First-principles data

| formula | system | method | remark | O K-edge absorption onset at a cross section of 0.25 Mb [eV] | normalized first moment of the O K-edge XAS spectrum over 528–548 eV [eV] | photon energy of the 1st of 2 absorption maxima at the oxygen K edge [eV] | hν at the 2nd of 2 O K-edge absorption maxima [eV] |
|---|---|---|---|---|---|---|---|
| amorphous In-Ga oxide (In:Ga = 1:1) | O atom (neighbours Ga at 1.88 Å (which has 4 O), In at 2.05 Å (4 O), In at 2.13 Å (5 O)), defect-free, quenched sample 7, 1 eV broadening, energy scale calibrated to ZnO's measured peak | r²SCAN with a full core hole | such values missed their lab check; a learned potential made the glass | 531.76 | 538.32 | 533.6 | 538.2 |